First-principles data

With r²SCAN+rVV10//rev-vdW-DF2, we obtain for SiI4(ads) on Si-terminated t-MoSi2(112) with preadsorbed Si (7.3 nm⁻²) (1.24 nm² of surface per periodic cell) (remark: the same calculation in rev-vdW-DF2 missed its lab check on clean surfaces; the search may have missed a lower arrangement of the layer) an E_ads (negative if bound) of -0.87 eV.
With HSE06, we obtain for an N vacancy near the Si3N4/polar-GaN interfaces (3.3-Å depth in GaN relative to interface 2, (000-1) (N-polar) GaN face adjoining Si3N4, bonded to 4 Ga atoms) (remark: one site in one model; a metastable level; this method missed its lab check) a thermodynamic transition level ε(+2/+1) relative to the valence band maximum of amorphous Si3N4 of 0.37 eV and a thermodynamic transition level (+2/+1), energy below the conduction band minimum of amorphous Si3N4 of 4.08 eV.
With LAK with a full core hole on r²SCAN geometries, we obtain for an O atom (neighbours Ga at 1.85 Å (which has 5 O), In at 2.07 Å (6 O), In at 2.17 Å (6 O)) in amorphous oxide with a metal composition of In:Ga:Zn = 4:1:1 (quenched sample no. 4, free of defects, convolved with a 1 eV broadening function, energies calibrated on the observed peak of ZnO) (remark: such values missed their lab check; a learned potential made the glass) an O K-edge onset energy (σ = 0.25 Mb) of 532.32 eV, an O K-edge absorption centroid position in the 528–548 eV window of 538.47 eV, an O K-edge NEXAFS peak position (1st of 2) of 534.0 eV and an absorption peak position E_peak at the O K edge (peak 2 of 2) of 538.7 eV.
Calculations on a single aluminum solute atom on a substitutional site 2.2 Å below the (111) surface of iridium with RPBE on rescaled rev-vdW-DF2 geometries (remark: the same calculation in rev-vdW-DF2 missed its lab check on pure metals) yield an E_f(Al_Ir) with respect to solid Al and Ir of -1.85 eV and a ΔE_seg (this site minus the equivalent site at 4.4 Å depth) of -0.53 eV.
Calculations on the band of the Hf-Cl stretch of Cl bonded to Hf (one mode per cell) at the reacting site after the step N-H* + HfCl4 → N-HfCl3* + HCl on AlN(10-10) with 1 ML NH2 atop surface Al and 1 ML H atop surface N (one per site) (cell covering 0.9 square nanometres) with rev-vdW-DF2 (remark: the product may have lower forms; less sure, as it couples to atoms that were held) yield a harmonic normal-mode frequency of 351 cm-1.
With HSE06, we obtain for a vacancy of O in cubic Y2O3 in Ia-3 (charge +1, spin 1/2, about C1 symmetry, nucleus: Y with 5 O at 2.18 to 2.30 Å, 4.25 Å from the atom with the most spin) (remark: hardly checked against measurements for such a metal; the orbital term is left out, and may be large; the isotropic part lacks core polarization) an A_iso(⁸⁹Y) of -56.6 MHz and an anisotropic ⁸⁹Y hyperfine parameter b (A∥ = a + 2b) of -4.26 MHz.
With r²SCAN+rVV10, we obtain for polar o-ZrO2 with 6.25% of the cations replaced by Mg and 3.12% of the O sites left vacant as compensation (coherently strained (111) film, 0% biaxial, disorder represented by one Zr30Mg2O62 quasirandom cell, single ferroelectric domain, 1-axis long, 3-axis parallel to the fluorite-referenced polarization) (remark: not checked against measurements) a substrate-clamped piezoelectric constant d33,f in the out-of-plane direction of 2.78 pm/V.
Calculations on the etch step CCl4(g) → CCl3 (near the surface, with no covalent bond to it) + Cl (on 1 Zr), where the CCl3 is held as a cation (CCl4 breaking its C-Cl bond) on clean (-111)-oriented slab of monoclinic ZrO2 (simulation cell with a 1.33 nm² cross-section parallel to the surface) with rev-vdW-DF2//r²SCAN+rVV10 (remark: not checked against measurements) yield a pre-reaction adsorption energy, negative for a bound state of -0.65 eV and a reaction energy relative to the separated reactants of 0.25 eV.
With HSE06-D3(BJ)//r²SCAN+rVV10, we obtain for the reaction Ge2H6 → GeH2* + H* + GeH3* (in which further bonds part too) on clean Si0.5Ge0.5(100)-p(2×2) with buckled dimers (cell footprint 1.22 nm²) (remark: r2SCAN+rVV10 missed its lab check on barriers; a lower path may exist; one random arrangement of the alloy) an activation barrier from the adsorbed state of 0.61 eV and a transition-state energy relative to the separated reactants of -0.28 eV.
With PBE0-D3(BJ)//ωB97X-D3(BJ), we obtain for the gas-phase dissociative electron attachment e⁻ + GeF4(NMe3) → GeF4⁻ + NMe3 (remark: not checked against measurements) a 0 K thermochemical threshold energy of -0.57 eV.
Calculations on the reaction O-H* + AlMe2(OiPr) → O-AlMe(OiPr)* + CH4 (AlMe2(OiPr) = isopropoxodimethylaluminium) at a full inhibitor layer of aniline (bound by aniline + OH* → C6H6N* + H2O; 4.5 per nm²), less one molecule per cell, on amorphous Al2O3 with 7.2 OH per nm² (1.11 nm² cell) with optB88-vdW//r²SCAN+rVV10 (remark: not checked against measurements; an unconfirmed saddle; one patch of a glass that a learned potential made; other bonds change too; the slab has a lower form) yield a transition-state energy relative to the separated reactants of -0.43 eV, an activation barrier from the adsorbed state of 0.70 eV and a ΔE_TS, inhibited minus uninhibited surface, each at its best site of 1.39 eV.
With harmonic transition-state theory on optB88-vdW//rev-vdW-DF2, we obtain for the dissociation step *CH3N(CH)CH2 → *CH3NCH2 + *CH on the (110) facet of RhAl terminated by both Al and Rh (remark: the same calculation in rev-vdW-DF2 missed its lab check on barriers) a lg(k_fwd/s⁻¹) at 200 °C of -0.5, a lg(k_fwd/s⁻¹) at 300 °C of 1.8, a lg(k_fwd/s⁻¹) at 400 °C of 3.4 and a log10 of the site-normalized backward rate constant in s⁻¹ at unit coverages, 300 °C of 4.7.
With r²SCAN-D4//ωB97X-D3(BJ), we obtain for O⁺ fragment ion production via e⁻ + SO(OH)2 → S(OH)2 + O⁺ + 2e⁻ in the gas phase (parent molecule: sulfurous acid) (remark: not checked against measurements) a 0 K thermochemical threshold energy of 18.79 eV.
With binary-encounter-Bethe (BEB) theory on Hartree-Fock orbitals with an ωB97M-V threshold, we obtain for gaseous hmds (name: bis(trimethylsilyl)aminyl radical) (remark: not checked against measurements) a Maxwellian electron-impact ionization rate coefficient at T_e = 2 eV of 4e-16 m³/s, a Maxwellian electron-impact ionization rate coefficient at T_e = 3 eV of 3.7e-15 m³/s, a Maxwellian electron-impact ionization rate coefficient at T_e = 5 eV of 2.8e-14 m³/s and a Maxwellian electron-impact ionization rate coefficient at T_e = 10 eV of 1.6e-13 m³/s.
With RPBE, we obtain for a single Mo adatom on Ta(110) with 0.25 ML Ni substituted into the top layer (remark: the same calculation in r2SCAN+rVV10 missed its lab check on metal adatoms; the added element's arrangement is assumed) an adsorption energy relative to the free atom (negative = bound) of -4.683 eV.
Calculations on titanium replacing hafnium next to a hydrogen interstitial (Ti_Hf–H_i) in monoclinic HfO2 in P2_1/c, no. 14 (charge +1, atom: Ti with 7 O at 1.86 to 2.33 Å and 1 H at 2.30 Å, part of the defect) with PBEsol ΔSCF on r²SCAN geometries (remark: such values missed their lab check, which had only other elements) yield a Ti 2p core-level binding energy shift relative to substitutional Ti on the Hf site in charge state 0 of 0.23 eV.